Calculated properties

* Mo [Im-3m], randomly placed Si atoms on Mo sites, 6.0 per 100 lattice sites: DFT-PBEsol d_min(Si–Si) 2.78 Å, minimum Si–Mo nearest-neighbor distance 2.61 Å, d_min(Mo–Mo) 2.60 Å
* RuSi [Pm-3m, cubic], randomly placed Si vacancies, 2.8 defects per 100 lattice sites, i.e. 6% of the Si sublattice: DFT-PBEsol d_min(Si–Si) 2.82 Å, minimum Si–Ru nearest-neighbor distance 2.39 Å, d_min(Ru–Ru) 2.84 Å
* PtSi [Pnma], randomly placed Pt atoms on Si sites, 3.0 per 100 lattice sites, or 6% of the Si sites: DFT-PBEsol (remark: the perfect host distorts too) d_min(Si–Si) 2.72 Å, minimum Si–Pt nearest-neighbor distance 2.31 Å, d_min(Pt–Pt) 2.63 Å
* V3Si [Pm-3n], randomly placed Si vacancies, 6.2 per 100 lattice sites, or 25% of the Si sites: DFT-PBEsol (remark: many defects may have changed form on relaxing) d_min(Si–Si) 3.79 Å, minimum Si–V nearest-neighbor distance 2.39 Å, d_min(V–V) 2.05 Å
* TaN [Fm-3m, cubic], randomly placed Si atoms on Ta sites, 2.9 defects per 100 lattice sites, i.e. 6% of the Ta sublattice: DFT-PBEsol (remark: the perfect host distorts too) d_min(Si–Si) 2.78 Å, minimum Si–Ta nearest-neighbor distance 2.82 Å, minimum Si–N nearest-neighbor distance 1.72 Å, d_min(Ta–Ta) 2.76 Å, minimum Ta–N nearest-neighbor distance 2.10 Å, d_min(N–N) 2.56 Å
* Mo3Si [Pm-3n, cubic], randomly placed Si vacancies, 3.1 defects per 100 lattice sites, i.e. 12% of the Si sublattice: DFT-PBEsol d_min(Si–Si) 4.12 Å, minimum Si–Mo nearest-neighbor distance 2.68 Å, d_min(Mo–Mo) 2.33 Å
* RhSi [Pnma], randomly placed Si vacancies, 3.0 per 100 lattice sites, or 6% of the Si sites: DFT-PBEsol d_min(Si–Si) 2.55 Å, minimum Si–Rh nearest-neighbor distance 2.34 Å, d_min(Rh–Rh) 2.82 Å
* Ni2Si [Pnma], randomly placed Si atoms on Ni sites, 6.2 per 100 lattice sites, or 9% of the Ni sites: DFT-PBEsol d_min(Si–Si) 2.37 Å, minimum Si–Ni nearest-neighbor distance 2.20 Å, d_min(Ni–Ni) 2.38 Å
* Mo2N [I41/amd, tetragonal], randomly placed Si atoms on Mo sites, 12.0 defects per 100 lattice sites, i.e. 18% of the Mo sublattice: DFT-PBEsol (remark: the perfect host distorts too; even the perfect host changes shape in PBEsol, so it may not keep this structure; a cell changed shape, which a film might not allow) d_min(Si–Si) 2.37 Å, minimum Si–N nearest-neighbor distance 1.78 Å, minimum Si–Mo nearest-neighbor distance 2.41 Å, d_min(N–N) 2.40 Å, minimum N–Mo nearest-neighbor distance 1.96 Å, d_min(Mo–Mo) 2.51 Å
* amorphous Pd2Si, melt-quenched: DFT-PBEsol (remark: a learned potential made the glass) closest Si···Si contact 2.41 Å, d_min(Si–Pd) 2.29 Å, closest Pd···Pd contact 2.62 Å
* amorphous phase of Ti80Si20, generated by melt quenching: DFT-PBEsol (remark: a learned potential made the glass) closest Si···Si contact 2.43 Å, d_min(Si–Ti) 2.45 Å, closest Ti···Ti contact 2.35 Å
* IrSi [Pnma, orthorhombic], randomly placed Ir atoms on Si sites, 6.0 defects per 100 lattice sites, i.e. 12% of the Si sublattice: DFT-PBEsol (remark: a cell changed shape, which a film might not allow) d_min(Si–Si) 2.61 Å, minimum Si–Ir nearest-neighbor distance 2.31 Å, d_min(Ir–Ir) 2.45 Å